DFT results

* Ca2MgBiAs (Cmc21): DFT (LDA) formation energy -0.95 eV atom⁻¹
* ScMnFe4 (F-43m): DFT (PBEsol) magnetic moment per atom 1.58 μ_B/atom
* CuNiAgIn2 (Cm): hybrid DFT (HSE06) average volume per atom 17.7 A^3/atom
* BeAgVO4 (I-4): PET-OMat-S (machine-learned potential) average volume per atom 13.5 A^3/atom
* Ag2CuAl6 (P-3m1): hybrid DFT (HSE06) density of states within about 0.2 eV of the Fermi energy 0.238 states/eV per atom
* Sr2IrRhIn4 (Amm2): PET-OMat-S (machine-learned potential) average volume per atom 24.8 A^3/atom
* BaHfN2 (I-42d): DFT (r2SCAN) directionally averaged hole effective mass (harmonic mean) 0.806 m0, highest zone-center phonon frequency of the computed cell 817.9 cm^-1
* AgSnSb (F-43m), uniaxial strain ε = +2.25% along [001]: vdW-DF2 (remark: without LO-TO splitting) highest-frequency Γ mode without LO–TO splitting 83 cm^-1